| crystal | system | functional | largest C-Si-N angle (at the central atom) [degrees] | F-Si-N angle (at the central atom) [degrees] |
|---|---|---|---|---|
| gaseous SiMe2F(NHSiMe3) | name: fluorodimethyl(trimethylsilylamino)silane | ωB97X-D3(BJ) | 111 | 110 |